Calculated properties

When V2(PO4)3 in P-1 is calculated with r2SCAN+U, the root-mean-square displacement of oxygen atoms along a at 298 K is 0.101 angstrom, the rms vibrational amplitude of O in the b direction at 298 K is 0.101 angstrom and the 298 K rms displacement ⟨u_c²⟩^(1/2) of oxygen atoms is 0.106 angstrom.
When MgCd3O4 in Pmmm is calculated with r²SCAN, the root-mean-square displacement of oxygen atoms along a at 298 K is 0.086 angstrom, the rms vibrational amplitude of O in the b direction at 298 K is 0.105 angstrom and the 298 K rms displacement ⟨u_c²⟩^(1/2) of oxygen atoms is 0.084 angstrom.
We ran r2SCAN+rVV10 on tetragonal LaTeCl in P4/nmm and found that its 298 K rms displacement ⟨u_c²⟩^(1/2) of lanthanum atoms is 0.091 angstrom, its root-mean-square displacement of lanthanum perpendicular to the c axis at 298 K is 0.088 angstrom, its 298 K rms displacement ⟨u_c²⟩^(1/2) of tellurium atoms is 0.089 angstrom, its root-mean-square displacement of tellurium perpendicular to the c axis at 298 K is 0.094 angstrom, its 298 K rms displacement ⟨u_c²⟩^(1/2) of chlorine atoms is 0.102 angstrom and its root-mean-square displacement of chlorine perpendicular to the c axis at 298 K is 0.096 angstrom.
When tetragonal LaVO₄ in P4/nbm is calculated with r²SCAN, the 298 K rms displacement ⟨u_c²⟩^(1/2) of lanthanum atoms is 0.076 angstrom, the root-mean-square displacement of lanthanum perpendicular to the c axis at 298 K is 0.070 angstrom, the 298 K rms displacement ⟨u_c²⟩^(1/2) of vanadium atoms is 0.060 angstrom, the root-mean-square displacement of vanadium perpendicular to the c axis at 298 K is 0.077 angstrom, the 298 K rms displacement ⟨u_c²⟩^(1/2) of oxygen atoms is 0.090 angstrom and the root-mean-square displacement of oxygen perpendicular to the c axis at 298 K is 0.092 angstrom.
We ran r²SCAN on tetragonal Ca₅Ge₃H in I4/mcm and found that its 298 K rms displacement ⟨u_c²⟩^(1/2) of calcium atoms is 0.127 angstrom, its root-mean-square displacement of calcium perpendicular to the c axis at 298 K is 0.105 angstrom, its 298 K rms displacement ⟨u_c²⟩^(1/2) of germanium atoms is 0.108 angstrom, its root-mean-square displacement of germanium perpendicular to the c axis at 298 K is 0.093 angstrom, its 298 K rms displacement ⟨u_c²⟩^(1/2) of hydrogen atoms is 0.154 angstrom and its root-mean-square displacement of hydrogen perpendicular to the c axis at 298 K is 0.163 angstrom.
We ran r²SCAN on orthorhombic LaNi₄Si in Cmmm and found that its root-mean-square displacement of silicon atoms along a at 298 K is 0.080 angstrom, its rms vibrational amplitude of Si in the b direction at 298 K is 0.075 angstrom and its 298 K rms displacement ⟨u_c²⟩^(1/2) of silicon atoms is 0.067 angstrom.
When SrCuSb in P63/mmc is calculated with r2SCAN+rVV10, the 298 K rms displacement ⟨u_c²⟩^(1/2) of strontium atoms is 0.096 angstrom, the root-mean-square displacement of strontium perpendicular to the c axis at 298 K is 0.098 angstrom, the 298 K rms displacement ⟨u_c²⟩^(1/2) of copper atoms is 0.127 angstrom, the root-mean-square displacement of copper perpendicular to the c axis at 298 K is 0.094 angstrom, the 298 K rms displacement ⟨u_c²⟩^(1/2) of antimony atoms is 0.104 angstrom and the root-mean-square displacement of antimony perpendicular to the c axis at 298 K is 0.079 angstrom.
We ran r²SCAN on InAlMoO6 in P42nm and found that its 298 K rms displacement ⟨u_c²⟩^(1/2) of oxygen atoms is 0.069 angstrom and its root-mean-square displacement of oxygen perpendicular to the c axis at 298 K is 0.074 angstrom.